Simulation summary

According to DFT (LDA), a B_Ge center in ordered Ge0.5Si0.5O2 (P-421m, no. 113) (1 out of 4) has a substitution energy E_sub of 2.17 eV.

At the DFT (PBE) level, Cu substituting for Ru in RuNiAl4 (R-3m) (1 in 4) (remark: doubtful: it includes the strain energy of another functional's geometry) shows a substitution energy E_sub of 0.23 eV.

According to rev-vdW-DF2, an isolated sheet of SnGePI (Pmn21, no. 31) (1L) has a mean distance to the closest neighbouring atom of 2.648 angstrom, a vertical distance between the top and bottom atoms of 9.499 angstrom, an a of 3.951 angstrom and a lattice parameter b of 4.563 angstrom.

At the DFT (LDA) level, a Ge_i× center in ilmenite-type ZnGeO3 (R-3, no. 148) (40-atom supercell, elemental reference states) (remark: doubtful: it includes the strain energy of another functional's geometry) shows a formation energy of 4.05 eV.

According to DFT (PBEsol), Sr2Ir3O8 (R-3m) has an E_f of -1.50 eV per atom.

At the r2SCAN+rVV10 level, a Sc_Ti center in 1T-TiS2 (+3% equibiaxial strain parallel to (0001), Sc doping level 11.1%) shows a D(E) averaged from about 0.4 eV below to about 0.4 eV above EF of 0.135 states/eV per atom.

At the DFT (PBE) level, Al2Cu (P-3m1, no. 164) shows a D(E) averaged from about 0.2 eV below to about 0.2 eV above EF of 0.244 states/eV per atom and a Fermi velocity averaged over the Fermi surface of 10.09 10⁵ m/s.

According to PET-OMAD-S (machine-learned potential), ordered HfS0.5SeTe0.5 (Pm, no. 6) (remark: doubtful: it includes the strain energy of another functional's geometry) has an E_f of -1.27 eV per atom.